DFT results

BaO, (101̄0) thin film, roughly 8 Å in thickness, outermost Ba sites occupied by Pb; SCAN+rVV10; electron affinity (EA) 3.09 eV
La₄Br₅Cl (010) (space group C2/m, no. 12), film thickness 4.0 Å; DFT-HSE06 (remark: doubtful: this k-mesh is coarse for a metal); electron affinity (EA) 2.03 eV
ZrTeHI (space group R3m, no. 160), nanosheet, 2-layer stack; DFT (LDA) (remark: doubtful); electron affinity (EA) 3.07 eV
Ta₂RuNiSi₂ (112̄0) (space group R3m, no. 160), film thickness 4.1 Å; r2SCAN+rVV10; electron affinity (EA) 4.32 eV
Ag2HgSiS3Te (space group Cm), (010) surface, 11.9 Å film; DFT-HSE06; electron affinity (EA) 4.34 eV
perovskite SrHfS₃ (100), film thickness 7.0 Å; r2SCAN+D3(BJ)+SOC; electron affinity (EA) 3.94 eV
SrZnBiH (112̄0) (space group P3m1, no. 156), film thickness 13.5 Å; BEEF-vdW; electron affinity (EA) 3.27 eV
Ag2PbBr4 (space group C2/m), (010) surface, 11.2 Å film; DFT-PBEsol; electron affinity (EA) 3.93 eV
Tl2SeBr6 (space group I4/m), (101) surface, 5.9 Å film; DFT-PBEsol; electron affinity (EA) 4.71 eV
SrCoO₆At (112̄0) (space group P312, no. 149), film thickness 5.2 Å; SCAN; electron affinity (EA) 5.29 eV
NaBi₂NbO₆ (010) (space group P2₁/c, no. 14), film thickness 6.0 Å; r2SCAN+D3(BJ)-ATM; electron affinity (EA) 2.84 eV
In₂GeS (110) (space group I4̄2d, no. 122), film thickness 4.2 Å; sX-LDA; electron affinity (EA) 3.78 eV
KCd₂F₅ (100) (space group Immm, no. 71), film thickness 8.7 Å; DFT-r2SCAN; electron affinity (EA) 3.22 eV
Sr₂ZnNBi (010) (space group P2₁/m, no. 11), film thickness 4.2 Å; HISS; electron affinity (EA) 1.83 eV
Ge₂Si (101̄0) (space group P3̄m1, no. 164), H-capped slab of thickness 13.7 Å; DFT-r2SCAN; electron affinity (EA) 3.52 eV
CsScS₂ (112̄0) (space group P6₃/mmc, no. 194), film thickness 7.7 Å; DFT-HSE06; electron affinity (EA) 1.46 eV